Simulation summary

[r²SCAN] Sc2AuSi2 in P4/mbm: states at Fermi level with spin-orbit coupling = 0.47 per eV per atom